Calculated properties

According to PBEsol, Te (Pm-3m) has a DOS near E$_{F}$ (about ±0.2 eV) of 0.574 states/eV per atom and an average Fermi velocity of 15.51 10⁵ m/s.
According to PBEsol, half-Heusler MgCuSb (+1.5% biaxial strain in the (001) plane) has a DOS near E$_{F}$ (about ±0.2 eV) of 0.150 states/eV per atom, a total energy per atom referenced to zero strain of 3.193 meV/atom and a mean in-plane normal stress in the tension-positive convention of 1.755 GPa.
At the PBEsol level, antiperovskite Ni$_{3}$GaC shows a DOS near E$_{F}$ (about ±0.2 eV) of 0.446 states/eV per atom, a Voigt–Reuss–Hill shear modulus of 71.97 GPa, a VRH Young's modulus of 194.9 GPa, an elastic constant C$_{11}$ of 399.5 GPa, an elastic constant C$_{12}$ of 134.2 GPa and an elastic constant C$_{44}$ of 46.59 GPa.
According to r²SCAN, monoclinic Co$_{3}$PtNi$_{2}$ (P2/m) (+2.25% uniaxial strain along [010]) has a DOS near E$_{F}$ (about ±0.2 eV) of 0.780 states/eV per atom, a spin polarization near the Fermi level of -65.11 %, a largest local spin magnetic moment μ$_{spin}$ of 2.071 μB, a total energy per atom referenced to zero strain of 6.356 meV/atom and a uniaxial tensile stress (negative in compression) of 7.385 GPa.
At the r²SCAN level, HfZrAg (I4mm) shows a DOS near E$_{F}$ (about ±0.2 eV) of 0.428 states/eV per atom, an average Fermi velocity of 4.611 10⁵ m/s, a Voigt–Reuss–Hill shear modulus of 49.72 GPa, a VRH Young's modulus of 130.3 GPa, a ΔE relative to P4/nmm of -2.66 meV/atom and a Hill-averaged Poisson ratio of 0.310.
At the HSE06 level, tetragonal Nb$_{2}$MoAu$_{2}$ (I4/mmm) shows a DOS near E$_{F}$ (about ±0.2 eV) of 0.422 states/eV per atom, a Voigt–Reuss–Hill shear modulus of 76.80 GPa, a VRH Young's modulus of 205.5 GPa, an elastic constant C$_{11}$ of 311.6 GPa, an elastic constant C$_{12}$ of 177.8 GPa and an elastic constant C$_{13}$ of 156.6 GPa.
According to optB88-vdW, orthorhombic Mo$_{3}$NbW$_{2}$Ag$_{2}$ (Pmm2) (at 3 GPa) has a DOS near E$_{F}$ (about ±0.2 eV) of 0.973 states/eV per atom.
According to TASK, monoclinic ordered Ta$_{0.3}$Nb$_{0.7}$ (C2/m) (+1% biaxial strain in the (010) plane) has a DOS near E$_{F}$ (about ±0.2 eV) of 1.289 states/eV per atom.